compound	system	method	remark	average in-plane normal stress, (σ1 + σ2)/2, tension positive [GPa]
P21/c monoclinic phase of HfO2 with Sc dopants at 6.25% of cation sites and charge-neutralizing O vacancies at 1.56% of sites	εxx = εyy = -3% referred to the polar phase's (111) plane, this phase's own lowest-energy orientation, one SQS realization, Hf30Sc2O63	r²SCAN+rVV10	the monoclinic phase is strongly distorted	-5.6
tetragonal P42/nmc Hf0.5Zr0.5O2 with Er substituting 6.25% of the cation sites and charge-compensating vacancies on 1.56% of the O sites	εxx = εyy = 0% referred to the polar phase's (111) plane, this phase's own lowest-energy orientation, one SQS realization, Hf15Zr15Er2O63	r²SCAN+rVV10	-	0.2